formula	symmetry	system	method	remark	result
SnLaO	-	film, in (100) orientation,, ~10 Å thick, indexed on the ordered crystal's axes, outermost La replaced by Lu	PBEsol+U	-	electronic density of states near the Fermi level (within about 0.2 eV) 0.225 states/eV per atom
(001) AlGa₂Ca surface	Pnma	thickness t = 16.7 Å	SevenNet-0 (machine-learned potential)	-	surface formation energy 0.57 J/m²
(100) InPt₂U₂ surface	P4/mbm	thickness t = 11.5 Å	r2SCAN	not the ground state	E_vac − EF 3.29 eV
Ga2AlP3	Cm	neutral P vacancy (site 4 of 6), 36-atom cell, from the pure elements	SOGGA	doubtful: it includes the strain energy of another functional's geometry	defect formation enthalpy ΔHf 3.75 eV
huanzalaite (WMgO₄)	-	As incorporated on the W sublattice, 1 in every 8 substituted	LDA	-	total magnetic moment per cell 1 μB; largest local magnetic moment (spin contribution) 0.363 μB
GaMg₂	R32	neutral B interstitial defect, cell size N_atoms = 24	mTASK	-	electronic density of states near the Fermi level (within about 0.4 eV) 0.300 states/eV per atom
Cu₄Y₄K₂Se₉	C2/m	neutral vacant Se site (site 2 of 5), cell size N_atoms = 38	r2SCAN	-	largest displacement of a host atom 1.297 Å
SnZn₆Ag₆	C2/m	neutral B interstitial defect, cell size N_atoms = 26	r2SCAN+SOC	-	electronic density of states near the Fermi level (within about 0.4 eV) 0.240 states/eV per atom
Ga₆PAs₅	Cm	-	SevenNet-0 (machine-learned potential)	-	atomic volume 23.2 Å³/atom
InRh₂Si	P4/mmm	-	BEEF-vdW	-	electronic density of states near the Fermi level (within about 0.4 eV) 0.333 states/eV per atom
L12 Pd₃Ti	Pm-3m	-	PBEsol+DMFT	-	largest local d moment surviving at long times in the paramagnet 0.215 μB; largest instantaneous d-shell moment m_inst 1.603 μB
(100) Ni₈V surface	I4/mmm	thickness t = 11.1 Å	r2SCAN	doubtful	surface formation energy 2.59 J/m²
(100) Al₂Fe₈Si surface	C2/m	thickness t = 15.0 Å	N12	-	electronic density of states near the Fermi level (within about 0.2 eV) 1.118 states/eV per atom; spin polarization P close to the Fermi level -5.13 %; largest local magnetic moment (spin contribution) 2.405 μB
Pt5Ni4	I4/mmm	-	r2SCAN	-	net spin moment 0.61 Bohr magnetons per atom
GaIn₃Hf₁₂	P4/mmm	neutral vacant Hf site (site 5 of 5), 32-atom supercell, referenced to the pure elements	PET-MAD-S 1.6 (machine-learned potential)	-	defect formation enthalpy ΔHf 2.01 eV
Rh₂HgPdO₆	Cmmm	-	r2SCAN	-	cell length a 7.164 Å; b-axis length 10.51 Å; unit-cell edge length c 3.061 Å
Al₅As₂Sb₃	Cm	Sn incorporated on the Sb sublattice (site 2 of 2), 1 in every 9 substituted	N12	-	calculated electronic gap between occupied and empty levels 0.000 eV
L12 TiAl3	Pm-3m	-	PBEsol+DMFT	-	largest local d moment surviving at long times in the paramagnet 0.175 μB; largest instantaneous d-shell moment m_inst 1.654 μB
Sn₄Ir₄Ti₄Li₃Na	P-43m	-	HSE06	-	E_f -0.74 eV per atom
Al₃TiTa₁₁C₉	Cm	near pair	r2SCAN	-	electronic density of states near the Fermi level (within about 0.4 eV) 0.275 states/eV per atom
Cd5SSeTe3	Cm	(010) surface, 4.4 Å film	TM	doubtful: it includes the strain energy of another functional's geometry	surface formation energy 0.28 J/m²
Al₂Zn₃Si₃N₈	Pm	C incorporated on the N sublattice (site 6 of 8), 1 in every 16 substituted	OFR2	-	electronic density of states near the Fermi level (within about 0.4 eV) 0.081 states/eV per atom
(001) NbNiO₄ surface	C2/m	thickness t = 12.2 Å	r2SCAN	-	mean distance to the closest neighbouring atom 1.855 Å; z_max − z_min of the slab's atomic positions 10.84 Å; minimum interatomic distance 1.754 Å
Al₂ScB₆	P6/mmm	neutral vacant B site, cell size N_atoms = 54	HSE12s	-	electronic density of states near the Fermi level (within about 0.4 eV) 0.154 states/eV per atom
AsNbO4	P-1	neutral Cu interstitial, 36-atom cell, from the pure elements	rVV10	-	defect formation enthalpy ΔHf 1.77 eV
SnNi2Se3	P-3m1	-	HSE06	-	E_f -0.36 eV per atom
V₂Zr₄C₃N₃	P3m1	neutral vacant N site (next to 6 V), cell size N_atoms = 36	AM05	-	electronic density of states near the Fermi level (within about 0.4 eV) 0.453 states/eV per atom; spin polarization P close to the Fermi level 16.01 %; total magnetic moment per cell 2.814 μB; largest local magnetic moment (spin contribution) 0.785 μB
(110) TaZrC surface	C2/m	thickness t = 6.1 Å	SG4	doubtful: it includes the strain energy of another functional's geometry	surface formation energy 3.02 J/m²
GaZrSc₂N	P4/mmm	neutral N interstitial, 40-atom supercell, referenced to the pure elements	PBEsol	-	defect formation enthalpy ΔHf -1.81 eV
Sc5SbBi4	Immm	neutral Bi vacancy (site 2 of 2), 30-atom cell	r2SCAN+SOC	-	electronic density of states near the Fermi level (within about 0.4 eV) 0.316 states/eV per atom
GaBi2	I4/mmm	(100) surface, 9.3 Å film	HSE12s	doubtful: it includes the strain energy of another functional's geometry	surface formation energy 0.38 J/m²
ZnRu₂Cr	P4/mmm	neutral Cr-on-Zn antisite, cell size N_atoms = 32	PBEsol+DMFT	-	largest local d moment surviving at long times in the paramagnet 1.133 μB; largest instantaneous d-shell moment m_inst 2.273 μB